First-principles data

GGA-PBEsol predicts that Au2AlSn [P-6m2, no. 187] (under uniaxial strain of -1.5% in the [0001] direction) has a density of states within about 0.2 eV of the Fermi level of 0.287 states/eV per atom and a mean Fermi velocity of 10.75 10⁵ m/s.
r2SCAN meta-GGA predicts that TiTaAl6 [Cmmm, no. 65] (+3% (001) biaxial strain, out-of-plane dimension fixed) has a density of states within about 0.2 eV of the Fermi level of 0.276 states/eV per atom.
GGA-PBEsol gives a 2D sheet of thallium iodide (in-plane strain: +1%, biaxial) an electron affinity of 2.66 eV.
DFT-LDA gives Ti2Fe4SnC [P4/mmm] (-2.4% biaxial strain in the (100) plane) a lattice constant c of 5.597 Å, a density of 8.613 g/cm³, a mean distance to the nearest neighbour of 2.338 Å, a shortest distance from Fe to its first shell of neighbours of 2.292 Å, a longest distance from Fe to its first shell of neighbours of 2.785 Å and a strain normal to the (100) plane of 2.441 %.
GGA-PBEsol gives RuMo4 [I4/mmm] a density of states within about 0.2 eV of the Fermi level of 0.848 states/eV per atom.
GGA-PBEsol gives AlVC2 [P3m1, no. 156] (+2% strain along [0001], no Poisson relaxation) a magnetic moment of 0.02 μB/atom.
GGA-PBE gives Sc3P2 [P4/m, no. 83] (under biaxial strain of -1.5% in the (001) plane) a strain normal to the (001) plane of 1.139 %.
GGA-PBEsol predicts that Au3Bi [Fm-3m, no. 225] has a mean Fermi velocity of 10.59 10⁵ m/s.
PW91 predicts that AgGaSeTe [Cc, no. 9] (under biaxial strain of -2.4% in the (001) plane) has a hole mass (harmonic mean over directions) of 0.105 m_e.
r2SCAN meta-GGA gives Sr3HfTiO7 [I4mm, no. 107] (under biaxial strain of -1% in the (110) plane) a hole mass (harmonic mean over directions) of 1.437 m_e, an energy relative to the unstrained cell of 2.807 meV/atom and a mean in-plane stress, positive in tension of -3.075 GPa.
GFN1-xTB (tight binding) predicts that Ga2AlP3 [Cc, no. 9] has a volume of 22.1 Å³/atom.
PET-OMAD-S (machine-learned potential) predicts that SnPb4SeTe4 [R3m] has a bulk modulus of 41 GPa.
GGA-PBE predicts that beta-Ga2O3 [C2/m] has a shortest distance from O to its first shell of neighbours of 1.860 Å and a longest distance from O to its first shell of neighbours of 2.111 Å.
DFT-LDA predicts that Cs2NaFeF6 [Fm-3m] (-4.5% biaxial strain in the (001) plane) has a magnetic moment of 0.50 μB/atom.
GGA-PBE predicts that V10Ge3Si3 [P-62m, no. 189] (remark: doubtful: it includes the strain energy of another functional's geometry) has a formation energy of -0.41 eV/atom.
GGA-PBEsol predicts that Ru3CoAl6 [P3m1, no. 156] has a volume of 14.8 Å³/atom.
rev-vdW-DF2 gives GaB3N2As2 [Pmm2, no. 25] a lattice constant a of 3.172 Å, a lattice constant b of 6.385 Å, a lattice constant c of 5.514 Å, a density of 4.164 g/cm³, a mean distance to the nearest neighbour of 1.639 Å and a shortest distance from Ga to its first shell of neighbours of 1.811 Å.
MACE-MPA-0 (machine-learned potential) gives HfZrNb2N4 [Pmmm, no. 47] a volume of 11.5 Å³/atom.
GGA-PBE gives PbRuO3Se [Amm2, no. 38] (at the lattice parameters of PbRuO3S) a density of states within about 0.2 eV of the Fermi level of 0.622 states/eV per atom, a spin polarisation near the Fermi level of -5.79 % and a largest spin moment on one atom of 0.911 μB.
GGA-PBE gives HfZrSnGeO8 [I-4, no. 82] an electron effective mass of 0.57 m_e.
r2SCAN meta-GGA predicts that In2GeSiO7 [Cm, no. 8] has an electron effective mass of 0.31 m_e.
GGA-PBE gives LiO3Cl [Pnma, no. 62] (remark: doubtful: it includes the strain energy of another functional's geometry) a formation energy of -0.61 eV/atom. Measurements on LiO3Cl (phase not stated) find a formation enthalpy of -369 kJ/mol, or -0.7649 eV/atom (298 K).
PBEsol+SOC gives TiW [Cmmm, no. 65] (+3.6% strain along [001], no Poisson relaxation) a density of states within about 0.2 eV of the Fermi level of 1.489 states/eV per atom and a mean Fermi velocity of 3.626 10⁵ m/s.
GGA-PBEsol gives Zn2SSe [R3m] (+1.2% uniaxial strain along [0001]) a lowest optical phonon at the zone centre (negative if imaginary) of 61.05 cm⁻¹, a mean electronic relative permittivity of 6.736 and a long-wavelength refractive index (mean over directions) of 2.595.